Computed values

crystal, symmetry, case, functional, remark, surface energy [J/m²]
Bi2Pd2Sr, No. 129, (1 0 0) slab, r2SCAN meta-GGA, -, 0.62
Zr4SnB2N2, P63mc, (10-10) surface, DFT (PBEsol), -, 2.27
AlCaSr2O4F, No. 127, (1 0 1) slab, r2SCAN meta-GGA, -, 1.01
Hf2Sr5N6, No. 12, (0 0 1) slab, r2SCAN meta-GGA, perhaps lowered by a distortion, 0.51
Ga6Pt7Ca4, No. 229, (1 0 0) slab, r2SCAN meta-GGA, -, 1.25
SrSi4O9, P-6c2, (10-11) surface, r2SCAN meta-GGA, perhaps lowered by a distortion, 1.37
Ca2BaO3, No. 164, (10-11) slab, r2SCAN meta-GGA, -, 0.64
GdLiH2O, No. 62, (0 1 0) slab, r2SCAN meta-GGA, -, 0.89
SbTe2, No. 166, (11-23) slab, r²SCAN+D4, -, 0.24
AlOsFeV, No. 216, "(1 1 0) slab, no spin", r2SCAN meta-GGA, -, 3.16
Pt5Pd, No. 12, (0 0 1) slab, r2SCAN meta-GGA, -, 1.67
PbSrS2, No. 166, (10-11) slab, r²SCAN+rVV10, -, 0.60